{"compound": "an O vacancy near the interface of SiO2 on the polar faces of GaN", "system": "2.5 Å into the amorphous SiO2 from interface 1, the Ga face, (0001), of GaN against SiO2", "method": "HSE", "remark": "one site in one model; a metastable level; this method missed its lab check", "Fermi level position above the GaN VBM where the stable charge state changes between +1 and 0 [eV]": 0.82}
{"compound": "O interstitial near the Al2SiO5/GaN(0001) interface", "system": "1.3 Å into the GaN from interface 2, the N face, (000-1), of GaN against Al2SiO5, bonded to 4 Ga at charge +2, bonded to 3 Ga at charge -2", "method": "HISS", "remark": "one site in one model; includes a wider rearrangement of the stack; the defect moves or rebonds away from this site; its depth differs with its charge; the same calculation in HSE06 missed its lab check", "Fermi level position above the GaN VBM where the stable charge state changes between +2 and 0 [eV]": 1.74}
{"compound": "O vacancy with added H near the Al2O3/GaN(0001) interface", "system": "Ga-face (0001) GaN/a-Al2O3 interface 1, 4.8 Å into the Al2O3", "method": "TASK", "remark": "one site in one model; the passivant doesn't stay bonded at the defect; includes a wider rearrangement of the stack; the same calculation in HSE06 missed its lab check", "Fermi level position above the GaN VBM where the stable charge state changes between +3 and +1 [eV]": 1.40}
{"compound": "fluorine on the nitrogen site near the interface of Si3N4 on polar-face GaN", "system": "d = 3.2 Å into GaN, interface 1: Ga-polar GaN(0001)/Si3N4", "method": "r²SCAN", "remark": "one site in one model; a metastable level in HSE06; the same calculation in HSE06 missed its lab check", "Fermi level position above the GaN VBM where the stable charge state changes between +2 and +1 [eV]": 2.06, "Fermi level position above the GaN VBM where the stable charge state changes between +1 and 0 [eV]": 1.83}
{"compound": "near-interface O vacancy complexed with 2 H atoms at HfO2/GaN(0001)", "system": "Ga-face (0001) GaN/a-HfO2 interface 1, 0.8 Å into the HfO2", "method": "HISS", "remark": "one site in one model; the passivant doesn't stay bonded at the defect; includes a wider rearrangement of the stack; the same calculation in HSE06 missed its lab check", "Fermi level position above the GaN VBM where the stable charge state changes between +4 and +2 [eV]": 1.49}
{"compound": "vacant Al site close to the coherent, pseudomorphic Al0.25Ga0.75N/GaN(0001) interface", "system": "Al0.25Ga0.75N side of interface 2, which is the N-polar (000-1) face of GaN, 6.1 Å in, 4 N nearest neighbours", "method": "TASK", "remark": "one site in one model; the defect moves or rebonds away from this site; the same calculation in HSE06 missed its lab check", "Fermi level position above the GaN VBM where the stable charge state changes between +3 and 0 [eV]": 0.08}